{"formula": "α-cristobalite SiO2(101) with 4.9 single silanols per nm²", "case": "band of the O-H stretch of OH bonded to Hf and Si (one mode per cell) at the reacting site before the step O-Hf(OMe)3* + H2S → O-Hf(OMe)2(SH)* + MeOH (earlier: Hf(OMe)4 monomer binds at O-H and loses OMe as MeOH), 1.6 nm² cell", "xc": "PBEsol", "remark": "not checked against measurements; rough, from few k-points", "IR band intensity per simulation cell (sum over both field directions parallel to the surface) [km/mol]": 190}